DFT results

When Mo2TeI2 [Cmcm] is calculated with HSE06 hybrid DFT, the isolated monolayer bandgap (HSE06) is 0.86 eV.
We ran the single-layer tool (HSE06, on r²SCAN+rVV10's structure) on Pb2Bi2O4Se [I4/mmm] (orbitals: Bi O Pb Se) and found that its isolated monolayer bandgap (HSE06) is 1.44 eV.
We ran HSE06 hybrid DFT on As2Te2S [R-3m] and found that its isolated monolayer bandgap (HSE06) is 1.39 eV.
When Pb11In6SnTe12I6 [Cm] is calculated with the single-layer tool (HSE06, on r²SCAN+rVV10's structure), the isolated monolayer bandgap (HSE06) is 1.23 eV.